rhodium aluminide (RhAl) (Pm$\bar{3}$m, cubic), iodine trapped by the rhodium vacancy, I neighbouring 8 Al and 6 Rh, vacancy creation included, I from HI precursor giving off H$_2$, Rh removed to its elemental phase by RPBE on rescaled r²SCAN geometries (remark: not checked against measurements) => solution energy (without zero-point energy) 7.50 eV, solution energy (with zero-point energy from r2SCAN) 7.52 eV